r2SCAN gives Mg2TiAu3 (P4/mmm) an electronic density of states near the Fermi level (within about 0.2 eV) of 0.464 states/eV per atom, a spin polarisation near the Fermi level of 15.33 % and a largest local magnetic moment (spin contribution) of 0.937 Bohr magnetons. v2-sregTM gives the (10-10) face of Ir<sub>2</sub>La<sub>3</sub>PtSn<sub>3</sub> (P-62m) (slab thickness = 19.4 Å) an electronic density of states near the Fermi level (within about 0.2 eV) of 0.547 states/eV per atom. PBEsol gives the (001) face of Co<sub>2</sub>Cr (Cmcm) (slab thickness = 9.8 Å) (remark: doubtful) an electronic density of states near the Fermi level (within about 0.2 eV) of 1.271 states/eV per atom, a spin polarisation near the Fermi level of -18.48 % and a largest local magnetic moment (spin contribution) of 1.018 Bohr magnetons. vdW-DF-C09 predicts that Fe3CoNi (P4mm) has an electronic density of states near the Fermi level (within about 0.2 eV) of 1.292 states/eV per atom, a spin polarisation near the Fermi level of 16.35 % and a largest local magnetic moment (spin contribution) of 2.515 Bohr magnetons. rMS-RPBEl gives the (10-10) face of AuBaMg (P-62m) (slab thickness = 7.0 Å) an electronic density of states near the Fermi level (within about 0.2 eV) of 0.700 states/eV per atom. r2SCAN+SOC gives the (101) face of AuRu<sub>2</sub>Sc<sub>3</sub> (P4/mmm) (slab thickness = 12.3 Å) an electronic density of states near the Fermi level (within about 0.2 eV) of 0.491 states/eV per atom. PBEsol predicts that the (001) face of CoLa<sub>3</sub> (Pnma) (slab thickness = 9.7 Å) has an electronic density of states near the Fermi level (within about 0.2 eV) of 1.397 states/eV per atom. PBEsol predicts that the (010) surface of Ti2IrSi2 (C2/m) (7.7 Å film) has an electronic density of states near the Fermi level (within about 0.2 eV) of 0.927 states/eV per atom. rVV10 predicts that germanium monotelluride (R-3m) has an electronic density of states near the Fermi level (within about 0.2 eV) of 0.060 states/eV per atom. PBEsol gives ZrNiAuAl (P-3m1) an electronic density of states near the Fermi level (within about 0.2 eV) of 0.496 states/eV per atom. HISS+SOC gives the (110) face of SbTeY<sub>2</sub> (P4/mmm) (slab thickness = 12.2 Å) (remark: doubtful) an electronic density of states near the Fermi level (within about 0.2 eV) of 0.274 states/eV per atom. PBEsol gives a (10-10) film of Bi<sub>2</sub>InPd<sub>6</sub> (thickness ≈ 13 Å, indices referred to the ordered cell, Ag substituted for the outermost Pd) an electronic density of states near the Fermi level (within about 0.2 eV) of 0.456 states/eV per atom. HSE12 predicts that the (100) face of RuV<sub>7</sub> (I4/mmm) (slab thickness = 8.4 Å) has an electronic density of states near the Fermi level (within about 0.2 eV) of 0.644 states/eV per atom. r2SCAN gives the (10-10) face of GaIrV (P-62m) (slab thickness = 12.4 Å) (remark: doubtful: the cells may be in different spin or electronic states, so their differences needn't come from the stated change) an electronic density of states near the Fermi level (within about 0.2 eV) of 0.777 states/eV per atom. HSE06 gives the (110) face of CoFe<sub>2</sub>NiPt<sub>2</sub> (P4mm) (slab thickness = 7.5 Å) an electronic density of states near the Fermi level (within about 0.2 eV) of 0.287 states/eV per atom and a largest local magnetic moment (spin contribution) of 3.572 Bohr magnetons. r2SCAN predicts that the (010) face of Al<sub>3</sub>PtRhRu (Amm2) (slab thickness = 8.3 Å) has an electronic density of states near the Fermi level (within about 0.2 eV) of 0.385 states/eV per atom. HSE06 gives the (110) face of Al<sub>5</sub>Co<sub>2</sub>IrNi<sub>2</sub> (P4mm) (slab thickness = 4.1 Å) (remark: doubtful) an electronic density of states near the Fermi level (within about 0.2 eV) of 0.390 states/eV per atom. PBEsol gives the (0001) face of MnNiSe<sub>3</sub> (R-3) (slab thickness = 10.5 Å) an electronic density of states near the Fermi level (within about 0.2 eV) of 0.655 states/eV per atom, a spin polarisation near the Fermi level of -25.99 % and a largest local magnetic moment (spin contribution) of 2.699 Bohr magnetons. HSE06 gives the (11-20) surface of Mo2C (R-3m) (7.4 Å film) an electronic density of states near the Fermi level (within about 0.2 eV) of 0.535 states/eV per atom. r2SCAN+rVV10 predicts that the (110) face of Ag<sub>2</sub>SbSeTe<sub>2</sub> (Cmc2<sub>1</sub>) (slab thickness = 12.4 Å) has an electronic density of states near the Fermi level (within about 0.2 eV) of 0.449 states/eV per atom. mBEEF gives the (010) face of HfRuSi (Pnma) (slab thickness = 6.1 Å) an electronic density of states near the Fermi level (within about 0.2 eV) of 0.592 states/eV per atom. mBEEF gives the (10-11) face of AuBi<sub>4</sub>Pd<sub>2</sub> (R-3m) (slab thickness = 3.9 Å) an electronic density of states near the Fermi level (within about 0.2 eV) of 0.171 states/eV per atom. r2SCAN predicts that the (101) face of CaPd<sub>4</sub>Sn<sub>2</sub> (I4/mcm) (slab thickness = 11.6 Å) has an electronic density of states near the Fermi level (within about 0.2 eV) of 0.420 states/eV per atom. LDA gives the (10-10) face of Co<sub>2</sub>Fe<sub>2</sub>NiPt (P-3m1) (slab thickness = 14.0 Å) an electronic density of states near the Fermi level (within about 0.2 eV) of 0.879 states/eV per atom, a spin polarisation near the Fermi level of -59.82 % and a largest local magnetic moment (spin contribution) of 3.098 Bohr magnetons. HSE06 predicts that the (010) face of MgSc<sub>5</sub>Se<sub>6</sub> (C2/m) (slab thickness = 5.7 Å) has an electronic density of states near the Fermi level (within about 0.2 eV) of 0.398 states/eV per atom. r2SCAN+SOC predicts that the (101) face of Mo<sub>4</sub>Nb<sub>5</sub>Ru (P4/mmm) (slab thickness = 12.5 Å) has an electronic density of states near the Fermi level (within about 0.2 eV) of 0.768 states/eV per atom. mBEEF gives the (110) face of NbNiSn (F-43m) (slab thickness = 12.6 Å) an electronic density of states near the Fermi level (within about 0.2 eV) of 0.623 states/eV per atom. PBEsol gives the (100) surface of Pd8InAl2 (C2/m) (12.9 Å film) an electronic density of states near the Fermi level (within about 0.2 eV) of 0.441 states/eV per atom. r2SCAN+rVV10 gives the (110) face of CuMo (P4/mmm) (slab thickness = 5.4 Å) an electronic density of states near the Fermi level (within about 0.2 eV) of 1.390 states/eV per atom. r2SCAN+rVV10 predicts that the (311) face of fluorite-type PtSn<sub>2</sub> (slab thickness = 5.8 Å) has an electronic density of states near the Fermi level (within about 0.2 eV) of 0.428 states/eV per atom. HISS predicts that Nb<sub>5</sub>Ru (P4/mmm) has an electronic density of states near the Fermi level (within about 0.2 eV) of 0.624 states/eV per atom. r2SCAN predicts that a (10-10) film of CHfNbSn (roughly 8 angstroms thick) has an electronic density of states near the Fermi level (within about 0.2 eV) of 0.635 states/eV per atom.